Crystal; Symmetry; Case; Method; Remark; Result; measured
adlayer of Cp on Al-terminated γ-TiAl(110); -; supercell area of 1.83 nm²; optB88-vdW//rev-vdW-DF2; "not checked against measurements; the surface itself rearranges"; mean formation energy per adsorbate (4.9 per nm², against CH4(g) and H2(g)) 5.83 eV; -
tetragonal (P42/nmc) ZrO2 with Gd on 6.25% of the cation sites and compensating vacancies on 1.56% of the O sites; -; clamped to the polar phase's (111) plane at +3% biaxial strain, in its own lowest orientation, one quasi-random Zr30Gd2O63 cell; GGA-PBEsol; "not checked against measurements; the tetragonal cell is distorted, and is tetragonal only on average"; mean optical permittivity 5.38; -
amorphous phase of In-Ga-Zn-O with 1:3:2 cation stoichiometry; -; "O atom (bonded to 1 In, 1 Ga and 1 Zn; 2.87 Å from the defect) at interstitial H (charge -1; as a hydroxyl; nearest metals Ga at 2.4 Å, Zn at 2.6 Å, In at 2.9 Å, Zn at 3.0 Å and Zn at 3.0 Å)"; LAK on r2SCAN geometries; "such values missed their lab check; a learned potential made the glass; metals trap two of the electrons, and in HSE06 such forms are almost never as stable as charge +1; includes a lasting rearrangement of the glass"; quadrupole coupling C_Q of ¹⁷O 2.40 MHz; -
a-SiO2 (4.1 OH/nm²); -; "Hf atom (in a molecule with no bond to the surface; bonded to 2 Cl and 10 C) of intact adsorbed HfCp2Cl2, adsorbate coverage of 0.69 per nm²"; r2SCAN ΔSCF on r2SCAN+rVV10 geometries; "its lab check passed, but had no case like this; one small patch, and a learned potential made the glass; the surface is metastable, as it has a lower form; its calibration, in a metal, may not carry over; less sure for a transition metal in a compound"; core-level Hf 4f7/2 binding energy (from the vacuum level of the adsorbate-free surface, calibrated to one measured line) 21.96 eV; -
Pd2Si; P-62m; F trapped at a vacancy of Pd, the lowest of the inequivalent Pd sites, F next to 1 Si; PBEsol on rescaled r2SCAN geometries; not checked against measurements; "binding energy of interstitial F to the vacancy (positive if they attract, without zero-point energy) 1.02 eV; binding energy of interstitial F to the vacancy (positive if they attract, with zero-point energy from r2SCAN) 1.02 eV"; -
shorted SrRuO3(001)/PbTiO3(001)/SrRuO3(001) MFM stack (tetragonal P4mm ferroelectric, RuO2 electrode termination); -; 9 cation planes thick, ending in PbO, cubic perovskite SrRuO3 strained to fit the film, abrupt single-domain model, planes counted from the interface that the polarization points away from; r2SCAN+rVV10; not checked against measurements; "mean cation Bader charge in cation plane 1 1.45 e; mean cation Bader charge in cation plane 2 2.32 e; mean cation Bader charge in cation plane 3 1.44 e; mean cation Bader charge in cation plane 4 2.33 e; mean cation Bader charge in cation plane 5 1.44 e; mean cation Bader charge in cation plane 6 2.33 e"; -
TaP (tantalum phosphide); I41md, no. 109; freestanding 0.65 nm thick membrane with (112) surface orientation, made, 6 atomic layers thick, inequivalent surfaces, Ta termination on top; r²SCAN; "this method missed its lab check on elements' work functions; magnetic here, unlike the bulk, perhaps spuriously"; work function (mean of the top and bottom faces) 4.26 eV; -
wurtzite ZnO; P63mc, no. 186; C_{O} defect, charge -1, spin 1/2, about C1 symmetry, nucleus: O with 4 Zn at 1.95 to 2.03 Å, 3.24 Å from the atom with the most spin, mean of 2 alike; PBEsol on HSE06 geometries; -; "isotropic ¹⁷O hyperfine coupling a -12.0 MHz; axial ¹⁷O hyperfine coupling b (A∥ = a + 2b) -4.75 MHz; quadrupole coupling eQVzz/h of ¹⁷O 0.28 MHz; net spin on the atom (in its Voronoi cell) 0.029 electrons"; -
an isolated pair of neutral Ne and Fe atoms; -; lowest electronic state found, relative to the separate atoms; scalar-relativistic r2SCAN; not checked against measurements; "interaction energy (0.15 Å apart) 9013.9 eV; interaction energy (0.2 Å apart) 5120.5 eV; interaction energy (0.25 Å apart) 3197.9 eV; interaction energy (0.3 Å apart) 2152.5 eV; interaction energy (0.35 Å apart) 1499.0 eV; interaction energy (0.4 Å apart) 1030.0 eV"; -
NbSi2; P6222; free-standing 0.88 nm thick (0001) film, 4 atomic layers; PBEsol on rescaled r2SCAN geometries; not checked against measurements; "excess energy over the bulk crystal (0 K) 0.513 eV/atom; excess energy per nominal surface area (0 K) 2.48 J/m²"; -
(Mg, Hf)-codoped w-AlN with Mg on 16.7% and Hf on 16.7% of cation sites; -; (0001) film, +2% biaxial strain, one Al32Mg8Hf8N48 SQS, single-domain; LDA; not checked against measurements; "piezoelectric constant e33 3.43 C/m²; piezoelectric constant e31 -0.72 C/m²; piezoelectric constant e15 -0.18 C/m²; piezoelectric constant e31,f of a clamped film -3.47 C/m²"; -
ZrAl3 intermetallic; I4/mmm, no. 139; (103) surface, outer planes as cut: Al/Zr/Al/Al at depths of 0.0/0.5/0.8/1.2 Å, axes: 4.0 × 4.0 × 17.3 Å; RPBE//rev-vdW-DF2; not checked against measurements; work function 4.08 eV; ZrAl3 (phase not stated): work function = 3.31 eV (1400 K, approximate)